Crystal	Symmetry	System	Theory	Remark	Result
CaBiO2Cl	P21/m	(110) surface, 10.2 Å film	DFT-HSE06	-	surface energy 0.43 J/m2
Li2AlGaTe4	Pc	-	PET-OMat-S (machine-learned potential)	-	volume 30.7 Å³/atom
In4GaAs3Sb2	Cm	neutral indium vacancy (VIn) (site 4 of 4), 30-atom supercell, referenced to the pure elements	DFT (LDA)	doubtful: it includes the strain energy of another functional's geometry	defect formation energy 3.10 eV
laitakarite (Bi4Se3)	R-3m	chromium-for-bismuth substitution (CrBi) (6-fold site), 1 out of 16	HSE06+D3(BJ)	doubtful: the moment doesn't fit the electron count, so bands are partly filled on this k-mesh	calculated gap between filled and empty levels 0.000 eV; net spin moment of the cell 4 μB; largest spin moment on one atom 3.500 μB
Ag3CuAl2	P3m1	Ga substituting for Al (site 2 of 2), 1 in 8	DFT-r2SCAN	-	density of states within about 0.4 eV of the Fermi level 0.275 states/eV per atom
Zr2Ti2BiSb(100) surface	I4mm	7.9 Å thick layer	DFT (LDA)	-	density of states within about 0.2 eV of the Fermi level 1.286 states/eV per atom
Ag2GeS2Se(110) surface	Cmc21	12.0 Å thick layer	DFT-PBEsol	-	ionization energy 5.54 eV
SeS3	P1	-	rev-vdW-DF2	-	volume 25.2 Å³/atom
La2TaIr3Si4	P-4m2	W substituting for Ta, 1 in 4	DFT-r2SCAN	-	substitution energy 0.86 eV
In3Ga2Al2Sb7	Cm	neutral indium vacancy (VIn) (site 2 of 3), periodic cell with 42 atoms	TM	doubtful: the moment doesn't fit the electron count, so bands are partly filled on this k-mesh	net spin moment of the cell 0.759 μB; largest spin moment on one atom 0.112 μB
Pt4Ni5	-	(100) film, slab thickness ca. 8 Å, Miller indices {110} referred to the underlying cubic lattice	DFT-HSE06	doubtful: the cells may be in different spin or electronic states, so their differences needn't come from the stated change	work function 4.45 eV
FePdNi	P-6m2	-	PBEsol+DMFT	-	largest lasting moment of a d shell in the paramagnet 2.709 μB; largest instantaneous moment of a d shell 2.867 μB
AgHg2BSe4	I-4	Au substituting for Ag, 1 in 4	BEEF-vdW	doubtful: it includes the strain energy of another functional's geometry	substitution energy 0.49 eV
In2Al6AsSb7	P3m1	neutral antimony vacancy (VSb) (site 5 of 7), periodic cell with 48 atoms	DFT-HSE06	doubtful	net spin moment of the cell 1 μB; largest spin moment on one atom 0.074 μB
Nb5Al	C2/m	cadmium-for-aluminum substitution (CdAl), 1 out of 4	DFT-HSE06	-	density of states within about 0.4 eV of the Fermi level 0.731 states/eV per atom
GeO2 (germanium oxide)	Pnma	(100) face, 4.8 Å thick layer	DFT (LDA)	doubtful: it includes the strain energy of another functional's geometry	surface energy 0.95 J/m2